Simulation summary

Task: estimate the DFT-r2SCAN result for PdIrLa<sub>3</sub> (P-1).
Answer: resistivity times mean free path along worst axis 32.1 ×10⁻¹⁶ Ω m²